Task: estimate the B3LYP-D4/C-PCM with no outer waters result for the [TaO(C$_2$H$_3$O$_2$)(OH)$_4$]²⁻ anion in water (distorted octahedral, singlet, ligand bound by 1 carboxyl O; ligand, in any protonation state: acetate).
Answer: bond length from Ta to the ligand's carboxyl O 2.354 Å, bond length from Ta to oxo 1.794 Å, shortest bond length from Ta to hydroxide 1.995 Å and longest bond length from Ta to hydroxide 2.056 Å